Crystal & Symmetry & System & Method & Calculated E$_g$ (direct) [eV] \\
\hline
Ge$_6$SnSe$_8$ & R$\bar{3}$, #148 & [1$\bar{1}$00]–[0001] shear strain: +1.2% & HSE06 & 0.946 \\